Computed values

| Crystal | Symmetry | Functional | 1D u_rms(Zn) at 298 K [Å] | 1D u_rms(Ta) at 298 K [Å] | 1D u_rms(O) at 298 K [Å] |
|---|---|---|---|---|---|
| Ta2Zn3O8 | C2/c | r²SCAN | 0.091 | 0.072 | 0.089 |